Simulation summary

Task: estimate the ωB97M-V//ωB97X-D3(BJ) result for gaseous AlHMe2 (name: hydridodimethylaluminium (DMAH)) (remark: the ion is at best metastable).
Answer: contribution of aluminum 3p atomic orbitals to the molecular orbital holding the excess electron in the relaxed anion 63 %, contribution of aluminum 3s atomic orbitals to the molecular orbital holding the excess electron in the relaxed anion 13 %, contribution of hydrogen 1s atomic orbitals to the molecular orbital holding the excess electron in the relaxed anion 7 %, portion of the geometry-optimised anion's extra-electron orbital falling outside the shells occupied in the free atoms 12 % and root-mean-square orbital radius r_rms of the excess electron (relaxed anion) 2.5 Å

Q: What does ωB97M-V//ωB97X-D3(BJ) give for gaseous Al(vinyl)2 (name: divinylaluminium)?
A: The contribution of aluminum 3p atomic orbitals to the molecular orbital holding the excess electron in the relaxed anion is 40 %, the contribution of aluminum 3s atomic orbitals to the molecular orbital holding the excess electron in the relaxed anion is 36 %, the contribution of carbon 2p atomic orbitals to the molecular orbital holding the excess electron in the relaxed anion is 8 %, the contribution of hydrogen 1s atomic orbitals to the molecular orbital holding the excess electron in the relaxed anion is 5 %, the contribution of carbon 2s atomic orbitals to the molecular orbital holding the excess electron in the relaxed anion is 4 % and the portion of the geometry-optimised anion's extra-electron orbital falling outside the shells occupied in the free atoms is 6 %.